First-principles data

At the rev-vdW-DF2 level, the reaction AlH3F* + RuF4* → RuHF4* + AlH2F* on Ru(0001) (remark: this method missed its lab check; only an estimate, as no saddle converged) shows an activation barrier from the separately adsorbed reactants of 1.65 eV.